Computed values

Within DFT (PBEsol), a neutral S-site vacancy in Cd2OS (space group #36) (supercell size: 32 atoms) is found to have an electronic DOS in a window of about ±0.4 eV centered on the Fermi energy of 0.012 states/eV per atom. Within TASK, the hafnium zirconium palladium arsenide HfZr2Pd4As4 (space group #1) is found to have an electronic DOS in a window of about ±0.4 eV centered on the Fermi energy of 0.166 states/eV per atom. CaRu2BSn2 (space group #123) was studied in DFT (PBEsol), where its electronic DOS in a window of about ±0.4 eV centered on the Fermi energy equals 0.363 states/eV per atom. Within DFT (PBEsol), a neutral Pt-site vacancy (next to 3 Sm and 6 Sn) in SmPtSn intermetallic (space group #189) (supercell size: 27 atoms) is found to have an electronic DOS in a window of about ±0.4 eV centered on the Fermi energy of 2.979 states/eV per atom, a spin polarization ratio near the Fermi energy of 82.70 %, a net spin magnetisation per cell of 50.81 Bohr magnetons and a largest single-site spin moment (m_max) of 5.539 Bohr magnetons. Within DFT-LDA, V substituting for Mo (next to 6 Se) in NbMo3Se4Te4 (space group P3m1) (1 in 9) is found to have an electronic DOS in a window of about ±0.4 eV centered on the Fermi energy of 0.461 states/eV per atom. Neutral C at an interstitial site in Mg6Ir intermetallic (space group #63) (supercell size: 42 atoms) was studied in r2SCAN meta-GGA, where its electronic DOS in a window of about ±0.4 eV centered on the Fermi energy equals 0.400 states/eV per atom. Within DFT (PBEsol), Nb-site Ta in Nb6MoRu intermetallic (space group #200) (1 in every 24 substituted) is found to have an electronic DOS in a window of about ±0.4 eV centered on the Fermi energy of 0.977 states/eV per atom. A neutral W-site vacancy in WMo5Al2 intermetallic (space group #115) (supercell size: 32 atoms) was studied in rev-vdW-DF2, where its electronic DOS in a window of about ±0.4 eV centered on the Fermi energy equals 0.548 states/eV per atom.